At the r²SCAN+rVV10 level, F4 Ho1 Rb1 (P6/mmm, no. 191) shows a ρ_calc of 4.93 g/cc and an energy above the convex hull of competing phases of 103 meV atom⁻¹. According to r2SCAN meta-GGA, F6 Na1 Sc1 Zn1 (R3, no. 146) has a calculated electronic band gap of 6.7 eV. At the r²SCAN+D4 level, (C3N3Cl3)(Cl2)2 (Cm) shows a V/N of 20 Å^3/atom. At the r²SCAN+U+rVV10 level, Mn2 O6 Se1 (C2, no. 5) shows a net magnetic moment μ of 0.0 Bohr magnetons per atom.